DFT results

HSE gives Ta₂WB₆ in R3̄m a lowest optical phonon at the zone centre (negative if imaginary) of 98.66 cm⁻¹.